DFT results

Ta2AlLuO8 (space group Imm2), fixed ScAlTa2O8 cell by CAM-B3LYP -> calculated smallest direct gap 7.659 eV